formula & symmetry & case & functional & calculated electronic band gap [eV] \\
\hline
MnRhNiZn & Pmmm & - & r2SCAN & 0.00 \\
MnBeSe2 & I-42d & on the lattice of MgBeSe2 & HSE06 & 2.23 \\
SrMgAl4 & F-43m & - & HSE06 & 0.00 \\
Co3Sn2Sb & P4/mmm & - & PBEsol & 0.00 \\